First-principles data

monoclinic Na2LaNpS4 [P2/m, monoclinic] was studied in r2SCAN meta-GGA, where its magnitude of the spin contribution to the neptunium magnetic moment in the presence of SOC equals 3.52 Bohr magnetons.

monoclinic ordered In0.3Ga0.7 [C2/m, monoclinic] was studied in r2SCAN meta-GGA, where its ρ × λ (worst axis) equals 12.7 ×10⁻¹⁶ Ω m².

Within HSE06 hybrid DFT, monoclinic Rb2NiIO6 [C2/m, monoclinic] is found to have a calculated smallest direct gap of 2.78 eV and a calculated band gap with SOC of 2.72 eV.

orthorhombic CuRhSiS4 [Imma, orthorhombic] was studied in HSE06 hybrid DFT, where its calculated smallest direct gap equals 1.80 eV and its calculated band gap with SOC equals 1.80 eV.

monoclinic NaSn(AsO4)(CO3) [P2_1, monoclinic] was studied in r2SCAN meta-GGA, where its ⟨q_Bader⟩(Na) equals 0.92 e, its ⟨q_Bader⟩(Sn) equals 2.65 e, its ⟨q_Bader⟩(C) equals 2.30 e, its ⟨q_Bader⟩(As) equals 2.90 e and its ⟨q_Bader⟩(O) equals -1.25 e.

Within r2SCAN meta-GGA, Hf2NiAu3Al2 [P3m1] is found to have a 3p-projected electron count per Al site in the occupied bands of 2.6 and an occupied Al 3p band centre relative to EF of -3.73 eV.

Within r2SCAN meta-GGA, orthorhombic Y5MgZn6 [Immm, orthorhombic] is found to have a ⟨q_Bader⟩(Y) of 1.47 e, a ⟨q_Bader⟩(Mg) of 1.48 e and a ⟨q_Bader⟩(Zn) of -1.47 e.

monoclinic Pd4Zn5Al [C2/m, monoclinic] was studied in r2SCAN meta-GGA, where its DOS at the Fermi level equals 0.28 per eV per atom.